Simulation summary

La2MnRh4Ge3 (P-4m2), neutral Rh vacancy (site 2 of 3), 30-atom cell; DFT-r2SCAN (remark: not the ground state); mean outward shift of the defect site's first shell of neighbours: -0.108 Å; largest shift of a host atom: 0.139 Å
La2 Na1 Nb1 O6 (R3, rhombohedral), neutral Na on the La site (site 1 of 2), 30-atom supercell; DFT-HSE06; mean outward shift of the defect site's first shell of neighbours: 0.118 Å; largest shift of a host atom: 0.527 Å
Ag1 Ca2 Ga6 Sn1 (P-4m2, tetragonal), neutral Sn on the Ca site, 30-atom supercell; DFT-r2SCAN; mean outward shift of the defect site's first shell of neighbours: 0.004 Å; largest shift of a host atom: 0.065 Å
Zr2S3 (P-31c), neutral Zr vacancy (site 1 of 3), 40-atom cell; DFT-r2SCAN; mean outward shift of the defect site's first shell of neighbours: 0.043 Å; largest shift of a host atom: 0.112 Å
gersdorffite (nickel arsenic sulfide) (P2₁3, cubic), neutral Ni monovacancy, 24-atom supercell; DFT-r2SCAN; mean outward shift of the defect site's first shell of neighbours: 0.010 Å; largest shift of a host atom: 0.072 Å
Nb2Co2GaBi (I-42d), neutral Nb-on-Ga antisite, 24-atom cell; DFT-r2SCAN; mean outward shift of the defect site's first shell of neighbours: 0.033 Å; largest shift of a host atom: 0.070 Å
Ga4BAs3Sb2 (R3m), neutral B-on-Ga antisite (site 1 of 4), 40-atom cell; DFT-r2SCAN; mean outward shift of the defect site's first shell of neighbours: -0.237 Å; largest shift of a host atom: 0.244 Å
N1 Ti3 Zr1 (Pm-3m, cubic), neutral N monovacancy, 35-atom supercell; DFT-r2SCAN; mean outward shift of the defect site's first shell of neighbours: 0.166 Å; largest shift of a host atom: 0.169 Å
ordered Y₃Sc₀.₅Ga₀.₅N₄ (R-3m, rhombohedral), neutral Y monovacancy (site 2 of 3), 48-atom supercell; DFT-r2SCAN; mean outward shift of the defect site's first shell of neighbours: 0.182 Å; largest shift of a host atom: 0.185 Å
Be1 Cd1 S4 Zn2 (R3m, rhombohedral), neutral Zn on the Be site, 32-atom supercell; DFT-r2SCAN; mean outward shift of the defect site's first shell of neighbours: 0.135 Å; largest shift of a host atom: 0.156 Å
Ge6 Hf1 Mn6 (P6/mmm, hexagonal), neutral Ge monovacancy (site 3 of 3), 39-atom supercell; DFT-r2SCAN; mean outward shift of the defect site's first shell of neighbours: 0.012 Å; largest shift of a host atom: 0.485 Å
ordered Ba₀.₅Ca₀.₅Mg₀.₅Zn₀.₅ (F-43m, cubic), neutral Mg monovacancy, 32-atom supercell; DFT-r2SCAN; mean outward shift of the defect site's first shell of neighbours: -0.021 Å; largest shift of a host atom: 0.161 Å